PBEsol predicts that LuScSb (I4/mmm) has a lowest optical phonon frequency at Γ (imaginary shown as negative) of 66.67 cm^-1. PET-OMAD-S (machine-learned potential) predicts that Pb3GeSe4 (No. 166) has a lowest optical phonon frequency at Γ (imaginary shown as negative) of -27.04 cm^-1. MACE-MPA-0 (machine-learned potential) gives Al2TaN3O (No. 71) a lowest optical phonon frequency at Γ (imaginary shown as negative) of -343.5 cm^-1. PET-OMAD-S (machine-learned potential) predicts that NbRh4Al5 (P4/mmm) has a lowest optical phonon frequency at Γ (imaginary shown as negative) of 75.33 cm^-1. PET-MAD-S 1.6 (machine-learned potential) predicts that ZnPdAg3 (No. 8) has a lowest optical phonon frequency at Γ (imaginary shown as negative) of 75.95 cm^-1. SevenNet-0 (machine-learned potential) gives PbLaBiZrO6 (No. 146) a lowest optical phonon frequency at Γ (imaginary shown as negative) of 68.43 cm^-1. SevenNet-l3i5 (machine-learned potential) gives TiRuNi3Al3 (Amm2) a lowest optical phonon frequency at Γ (imaginary shown as negative) of 78.28 cm^-1. SevenNet-l3i5 (machine-learned potential) predicts that Sc3Ni2Ag3 (No. 189) has a lowest optical phonon frequency at Γ (imaginary shown as negative) of 62.07 cm^-1. PBEsol gives InAlB2As4 (No. 121) a lowest optical phonon frequency at Γ (imaginary shown as negative) of 84.87 cm^-1. PET-OMat-S (machine-learned potential) predicts that SrPdNi4 (No. 187) has a lowest optical phonon frequency at Γ (imaginary shown as negative) of 79.52 cm^-1. PBEsol predicts that Sc4AsSe4 (C2/m) has a lowest optical phonon frequency at Γ (imaginary shown as negative) of 90.14 cm^-1. PBEsol gives NaIn3As2Se2 (No. 115) a lowest optical phonon frequency at Γ (imaginary shown as negative) of 35.96 cm^-1. MACE-MPA-0 (machine-learned potential) predicts that ScTaNi4Ga2 (No. 187) has a lowest optical phonon frequency at Γ (imaginary shown as negative) of 96.19 cm^-1. PBEsol predicts that beta-cristobalite SiO2 (I-42d) has a lowest optical phonon frequency at Γ (imaginary shown as negative) of 125.4 cm^-1, an average ε_∞ of 2.221, a static refractive index n(0) averaged over directions of 1.490 and a birefringence (n_e − n_o) of 0.003. In experiments on SiO2 (phase not stated), the electronic permittivity is 2.3 (from n squared). In experiments on SiO2 (quartz (amethyst), P3121), the size of the birefringence is 0.009 (single crystal). In experiments on SiO2 (quartz, P3121), the refractive index is 1.5 (rounded). HSE06 gives MoCo7 (No. 187) (remark: doubtful: the run may have ended in a false, metastable or unconverged electronic or spin state) a lowest optical phonon frequency at Γ (imaginary shown as negative) of -525.0 cm^-1. r2SCAN predicts that Sr3As2 (No. 43) has a lowest optical phonon frequency at Γ (imaginary shown as negative) of 62.16 cm^-1. PET-OMat-S+D3(BJ) (machine-learned potential) predicts that Sc2GaAl2N5 (No. 119) has a lowest optical phonon frequency at Γ (imaginary shown as negative) of 119.7 cm^-1. PET-OMat-S (machine-learned potential) predicts that ScPdSn2 (No. 129) has a lowest optical phonon frequency at Γ (imaginary shown as negative) of 44.28 cm^-1. PBEsol gives CsKZn2Sb2 (No. 164) a lowest optical phonon frequency at Γ (imaginary shown as negative) of 32.63 cm^-1. Stillinger-Weber (force field) gives Cd5Zn3Se6Te2 (R3m) a lowest optical phonon frequency at Γ (imaginary shown as negative) of 22.03 cm^-1. SevenNet-l3i5 (machine-learned potential) gives PtCo3Ga4 (R3) a lowest optical phonon frequency at Γ (imaginary shown as negative) of 90.21 cm^-1. MACE-MPA-0 (machine-learned potential) predicts that LaYIn2O6 (No. 123) has a lowest optical phonon frequency at Γ (imaginary shown as negative) of -225.3 cm^-1. PET-OMat-S (machine-learned potential) predicts that Tl2TeCl4I2 (I4/m) has a lowest optical phonon frequency at Γ (imaginary shown as negative) of 15.88 cm^-1. PBEsol gives LaNiPd3In (No. 160) a lowest optical phonon frequency at Γ (imaginary shown as negative) of 17.56 cm^-1. PET-MAD-S 1.6 (machine-learned potential) gives Ag2ZnF4 (Aem2) a lowest optical phonon frequency at Γ (imaginary shown as negative) of -51.39 cm^-1. HSE06+D3(BJ) predicts that C6H8N2O2 (P21/c) (at 2 GPa) has a lowest optical phonon frequency at Γ (imaginary shown as negative) of 59.33 cm^-1. r2SCAN gives In2PAs (No. 115) a lowest optical phonon frequency at Γ (imaginary shown as negative) of 49.74 cm^-1. MACE-MPA-0 (machine-learned potential) gives Co7Pd (Imm2) a lowest optical phonon frequency at Γ (imaginary shown as negative) of 96.75 cm^-1. HSE06 predicts that InAl4Sb2As3 (I-4m2) has a lowest optical phonon frequency at Γ (imaginary shown as negative) of 53.63 cm^-1. MACE-MPA-0 (machine-learned potential) predicts that CuNiSn (P-62m) has a lowest optical phonon frequency at Γ (imaginary shown as negative) of 27.13 cm^-1. PET-OMat-S (machine-learned potential) gives In6P3AsSb2 (No. 156) a lowest optical phonon frequency at Γ (imaginary shown as negative) of 23.29 cm^-1. LDA predicts that Au5NiBi (No. 123) has a lowest optical phonon frequency at Γ (imaginary shown as negative) of 49.79 cm^-1.